DFT results

r2SCAN run on Si2BP (space group I-42d) finished: calculated Kane parameter Ep for the transition across the lowest direct bandgap = 0.00 eV
r2SCAN run on Ga2MgGeN4 (space group I-42m) finished: calculated Kane parameter Ep for the transition across the lowest direct bandgap = 3.86 eV
r2SCAN run on BeHg3S4 (space group I-42m) finished: calculated Kane parameter Ep for the transition across the lowest direct bandgap = 4.77 eV
r2SCAN run on Al2SiTe (space group I-42d) finished: calculated Kane parameter Ep for the transition across the lowest direct bandgap = 0.00 eV
r2SCAN run on Ga2GeTe (space group I-42d), gap: HSE06, wavelength: 589, thickness: 500 finished: calculated Kane parameter Ep for the transition across the lowest direct bandgap = 11.26 eV
r2SCAN+rVV10 run on NaInTe2 (space group I4/mcm) finished: calculated Kane parameter Ep for the transition across the lowest direct bandgap = 0.00 eV
r2SCAN+U run on V2HfO6 (space group Pbcn) finished: calculated Kane parameter Ep for the transition across the lowest direct bandgap = 0.00 eV, calculated optical absorption edge minus bandgap = 0.27 eV, birefringence (λ = 589 nm) = 0.450, refractive index at a wavelength of 589 nm = 2.49
r2SCAN run on Al4C2SeS (space group P3m1) finished: calculated Kane parameter Ep for the transition across the lowest direct bandgap = 0.27 eV
r2SCAN run on Cd2SiO4 (cadmium orthosilicate) (space group R-3), gap: HSE06, wavelength: 589, thickness: 500 finished: calculated Kane parameter Ep for the transition across the lowest direct bandgap = 0.00 eV
r2SCAN run on SnZrO4 (space group P2/c) finished: calculated Kane parameter Ep for the transition across the lowest direct bandgap = 0.59 eV
r2SCAN run on Cd3Te2Se (space group Cc) finished: calculated Kane parameter Ep for the transition across the lowest direct bandgap = 7.24 eV
r2SCAN run on BaYCuS3 (space group Cmcm), gap: HSE06, wavelength: 589, thickness: 500 finished: calculated Kane parameter Ep for the transition across the lowest direct bandgap = 0.01 eV